## AgAl3 [R-3m, rhombohedral]
PBEsol results
density of states within about 0.2 eV of the Fermi level: 0.354 states/eV per atom

## HfOS (001) surface [P2_13, cubic], film thickness 8.4 Å
LDA results
calculated band gap: 2.0 eV

## In2Al8P5SbAs4 [Cm, monoclinic]
r2SCAN results
electron effective mass: 0.34 m_e

## AuH4CoO4 [P-1, triclinic]
r2SCAN+rVV10 results
formation energy: -0.9 eV/atom

## Nb2CoCuSn2 (11-20) surface [P3m1, trigonal], film thickness 6.5 Å
PBEsol results
density of states within about 0.2 eV of the Fermi level: 0.795 states/eV per atom

## MgSe, (11-20)-oriented film, t ≈ 8 Å, outermost Se atoms replaced with S
HSE06 results
calculated band gap: 4.1 eV

## WN [P6_3mc, hexagonal], point defect Ga_W, site fraction 1/18
PBEsol results
substitution energy: 1.3 eV

## ordered Si0.5Sn0.5 (11-20) surface [P3m1, trigonal], H-terminated 4.3 Å slab
LDA results
calculated smallest direct gap: 1.910 eV

## AlN (110) surface [Fm-3m, cubic], film thickness 10.1 Å
PBE+D4 results
electron affinity: 3.6 eV
observed: AlN (wurtzite, P63mc): electron affinity 1.9 eV (298 K)

## BaSrTi2O6 [Fm-3m, cubic]
PBEsol results
volume: 12 Å³/atom

## Fe2S3 [R-3c, rhombohedral]
PBE results
remark: doubtful
density of states within about 0.2 eV of the Fermi level: 0.418 states/eV per atom

## MoFe3 (0001) surface [P6_3/mmc, hexagonal], film thickness 8.1 Å
PBEsol results
magnetic moment: 0.4 μB/atom